{"formula": "single hydrogen atom at an oxygen vacancy site in amorphous In-Ga-Zn oxide, cation ratio In:Ga:Zn = 1:1:2", "case": "Fermi level at the conduction band minimum, against ½O2 and ½H2", "xc": "DD-PBE0", "remark": "a learned potential made the glass; not checked against measurements; some of its traps are shallow in r2SCAN, and may ionise in a larger cell", "standard deviation over sites of the formation energy (charge -1) [eV]": 0.54}
{"formula": "Sb adatom on freestanding monolayer 1T-SnS2", "xc": "HSE06", "remark": "a further charge may be stable", "most stable charge with Fermi level in mid gap [e]": 1, "highest stable charge [e]": 2, "lowest stable charge [e]": 0.00}
{"formula": "layered hexagonal (held flat) GaN with B on 4.17% of the cation sites", "case": "clamped to the wurtzite phase's (0001) plane at +2% biaxial strain, one quasi-random Ga46B2N48 cell", "xc": "PBEsol", "remark": "not checked against measurements", "energy relative to the wurtzite film [meV per formula unit]": 438.8}
{"formula": "amorphous InGaZn4O7 with an amorphous Al2O3 overlayer", "case": "O atom (bonded to 1 Ga at 1.87 Å and 3 Zn at 1.94 to 2.12 Å; 2.2 Å into the amorphous InGaZn4O7 from the interface) in a stack", "xc": "HSE06", "remark": "one small model of the interface", "intrinsic-atomic-orbital (IAO) charge of O (ground state) [e]": -1.17}
{"formula": "N_O in amorphous In-Ga-Zn-O (In:Ga:Zn = 10:1:1)", "case": "at an O site originally bonded to Ga at 1.86 Å, In at 2.18 Å, In at 2.24 Å, In at 2.28 Å", "xc": "HISS", "remark": "a learned potential made the glass; not checked against measurements, and a related check on crystals missed; a single hole may be bound too weakly; one site in one model", "effective correlation energy U [eV]": -0.58}
{"formula": "one Ni atom on free-standing pristine monolayer 1H-WSe2, at 4% biaxial tension", "xc": "rev-vdW-DF2 on r2SCAN+rVV10 geometries", "remark": "not checked against measurements", "barrier to pass through the sheet from where it lands [eV]": 0.89}
{"formula": "transition state in the aqueous oxidation of the Si-Si bond of Si(BH3⁻)(SiH3)(OH)-SiH3 (a cluster model of silicon with boron) by peracetic acid", "case": "3 further explicit waters, etchant at 1 mol/L, one-step oxidation; at this point: 2 Si-O bonds form, Si-Si breaks, O-O breaks and 5 H transfers", "xc": "ωB97M-V/SMD//B3LYP-D4", "Si-Si Wiberg bond order (bond to the leaving group)": 0.77, "intrinsic atomic orbital charge on the central Si [e]": 0.70, "intrinsic atomic orbital charge on the leaving Si [e]": 0.38, "Si-O Wiberg bond order (forming bond)": 0.08}
{"formula": "PdSi", "sg": "#62", "case": "point defect Va_Pd", "xc": "RPBE + transition-state theory with r2SCAN vibrations", "remark": "the same calculation in r2SCAN missed its lab check on diffusion in compounds; a lower path may exist", "log10 of the defect's own diffusion coefficient in cm²/s at 300 °C (along a)": -18.4}